Calculated properties

Calculations on δ-MgB2H8 (+0.5% biaxial strain in the (100) plane) with optB86b-vdW yield an average electron effective mass of 0.63 m_0.